Pt₅Co in C2/m, at 16 GPa by r²SCAN -> magnetic moment per atom 0.62 μB per atom
NiCo₆Fe₂Y₃ in R-3m by PBEsol+SOC -> magnetic moment per atom 0.94 μB per atom